First-principles data

| crystal | symmetry | theory | result |
|---|---|---|---|
| orthorhombic Sc5GeBi2 | Pnma | r2SCAN meta-GGA | average atomic basin volume of scandium from Bader analysis 14.4 Å^3; average atomic basin volume of germanium from Bader analysis 34.7 Å^3; average atomic basin volume of bismuth from Bader analysis 39.3 Å^3 |
| tetragonal PtRh3Ba2Sb4 | P-4m2 | r2SCAN meta-GGA | average atomic basin volume of barium from Bader analysis 24.8 Å^3; average atomic basin volume of rhodium from Bader analysis 21.9 Å^3; average atomic basin volume of platinum from Bader analysis 24.4 Å^3; average atomic basin volume of antimony from Bader analysis 23.8 Å^3 |
| La2Pd3ZnSn4 | P-4m2 | r2SCAN meta-GGA | average atomic basin volume of lanthanum from Bader analysis 23.8 Å^3; average atomic basin volume of palladium from Bader analysis 22.9 Å^3; average atomic basin volume of zinc from Bader analysis 17.4 Å^3; average atomic basin volume of tin from Bader analysis 23.5 Å^3 |
| skutterudite Os4CeSb12 | - | r2SCAN meta-GGA | average atomic basin volume of cerium from Bader analysis 23.0 Å^3; average atomic basin volume of osmium from Bader analysis 21.7 Å^3; average atomic basin volume of antimony from Bader analysis 25.0 Å^3 |
| tetragonal Ru2LaGe2 | I4/mmm | r2SCAN meta-GGA | average atomic basin volume of lanthanum from Bader analysis 21.2 Å^3; average atomic basin volume of ruthenium from Bader analysis 19.0 Å^3; average atomic basin volume of germanium from Bader analysis 17.4 Å^3 |
| CaTaO2N | P21/c | r2SCAN meta-GGA | average atomic basin volume of calcium from Bader analysis 11.6 Å^3; average atomic basin volume of tantalum from Bader analysis 9.3 Å^3; average atomic basin volume of oxygen from Bader analysis 12.7 Å^3; average atomic basin volume of nitrogen from Bader analysis 14.6 Å^3 |
| Sc4Ru2RhIn | R-3m | r2SCAN meta-GGA | average atomic basin volume of scandium from Bader analysis 10.6 Å^3; average atomic basin volume of ruthenium from Bader analysis 25.6 Å^3; average atomic basin volume of rhodium from Bader analysis 23.7 Å^3; average atomic basin volume of indium from Bader analysis 24.1 Å^3 |
| Zr3Pd2CuZn3 | P-62m | r2SCAN meta-GGA | average atomic basin volume of zirconium from Bader analysis 14.4 Å^3; average atomic basin volume of palladium from Bader analysis 22.1 Å^3; average atomic basin volume of copper from Bader analysis 15.9 Å^3; average atomic basin volume of zinc from Bader analysis 16.1 Å^3 |
| tetragonal In5PtBa | P4/mmm | r2SCAN meta-GGA | average atomic basin volume of barium from Bader analysis 25.2 Å^3; average atomic basin volume of platinum from Bader analysis 26.5 Å^3; average atomic basin volume of indium from Bader analysis 26.5 Å^3 |
| orthorhombic NiZr3S | Pnma | r2SCAN meta-GGA | average atomic basin volume of zirconium from Bader analysis 16.6 Å^3; average atomic basin volume of nickel from Bader analysis 21.6 Å^3; average atomic basin volume of sulfur from Bader analysis 21.3 Å^3 |
| monoclinic Pt2NiLa6 | P21/c | r2SCAN meta-GGA | average atomic basin volume of lanthanum from Bader analysis 29.8 Å^3; average atomic basin volume of nickel from Bader analysis 24.7 Å^3; average atomic basin volume of platinum from Bader analysis 35.8 Å^3 |
| monoclinic TiCr2CsO8 | C2/m | r2SCAN+U | average atomic basin volume of cesium from Bader analysis 36.0 Å^3; average atomic basin volume of chromium from Bader analysis 7.6 Å^3; average atomic basin volume of titanium from Bader analysis 7.0 Å^3; average atomic basin volume of oxygen from Bader analysis 17.1 Å^3 |
| BaLa2CoS5 | I4/mcm | r2SCAN meta-GGA | average atomic basin volume of barium from Bader analysis 26.5 Å^3; average atomic basin volume of lanthanum from Bader analysis 20.3 Å^3; average atomic basin volume of cobalt from Bader analysis 12.5 Å^3; average atomic basin volume of sulfur from Bader analysis 27.4 Å^3 |
| monoclinic In2IrBa3 | C2/c | r2SCAN meta-GGA | average atomic basin volume of barium from Bader analysis 33.9 Å^3; average atomic basin volume of iridium from Bader analysis 39.3 Å^3; average atomic basin volume of indium from Bader analysis 42.5 Å^3 |
| orthorhombic AuMgYb | Pnma | r2SCAN meta-GGA | average atomic basin volume of ytterbium from Bader analysis 18.3 Å^3; average atomic basin volume of magnesium from Bader analysis 8.0 Å^3; average atomic basin volume of gold from Bader analysis 41.9 Å^3 |
| Fr3Ca2H7 | I4/mmm | r2SCAN meta-GGA | average atomic basin volume of francium from Bader analysis 43.0 Å^3; average atomic basin volume of calcium from Bader analysis 14.7 Å^3; average atomic basin volume of hydrogen from Bader analysis 15.9 Å^3 |
| C8H8Cl3N3O4S2 | P-1 | r2SCAN+rVV10 | average atomic basin volume of carbon from Bader analysis 9.2 Å^3; average atomic basin volume of hydrogen from Bader analysis 4.3 Å^3; average atomic basin volume of oxygen from Bader analysis 17.9 Å^3; average atomic basin volume of nitrogen from Bader analysis 14.4 Å^3; average atomic basin volume of sulfur from Bader analysis 5.5 Å^3; average atomic basin volume of chlorine from Bader analysis 29.3 Å^3 |
| monoclinic CmCrPo2O | C2/m | r2SCAN meta-GGA | mean atomic basin volume of curium from Bader analysis 19.9 Å^3; average atomic basin volume of chromium from Bader analysis 12.9 Å^3; average atomic basin volume of polonium from Bader analysis 37.2 Å^3; average atomic basin volume of oxygen from Bader analysis 12.8 Å^3 |
| BaSrRh4Sn2 | P-6m2 | r2SCAN meta-GGA | average atomic basin volume of barium from Bader analysis 28.9 Å^3; average atomic basin volume of strontium from Bader analysis 20.5 Å^3; average atomic basin volume of rhodium from Bader analysis 23.7 Å^3; average atomic basin volume of tin from Bader analysis 25.4 Å^3 |
| rhombohedral Ba3Tl4O9 | R3 | r2SCAN meta-GGA | average atomic basin volume of thallium from Bader analysis 16.3 Å^3; average atomic basin volume of barium from Bader analysis 25.3 Å^3; average atomic basin volume of oxygen from Bader analysis 14.5 Å^3 |
| Sr2Ni2In3 | C2/m | r2SCAN meta-GGA | average atomic basin volume of strontium from Bader analysis 20.8 Å^3; average atomic basin volume of nickel from Bader analysis 20.7 Å^3; average atomic basin volume of indium from Bader analysis 27.5 Å^3 |
| monoclinic In3Tl2I5 | C2/m | r2SCAN+rVV10 | average atomic basin volume of thallium from Bader analysis 33.6 Å^3; average atomic basin volume of indium from Bader analysis 32.2 Å^3; average atomic basin volume of iodine from Bader analysis 49.8 Å^3 |
| MgIr2Zn3Si2 | P3m1 | r2SCAN meta-GGA | average atomic basin volume of magnesium from Bader analysis 5.4 Å^3; average atomic basin volume of iridium from Bader analysis 25.4 Å^3; average atomic basin volume of zinc from Bader analysis 13.3 Å^3; average atomic basin volume of silicon from Bader analysis 12.3 Å^3 |
| tetragonal GaPt7Ca2Si3 | I-4m2 | r2SCAN meta-GGA | average atomic basin volume of calcium from Bader analysis 12.3 Å^3; average atomic basin volume of platinum from Bader analysis 22.1 Å^3; average atomic basin volume of gallium from Bader analysis 11.3 Å^3; average atomic basin volume of silicon from Bader analysis 10.7 Å^3 |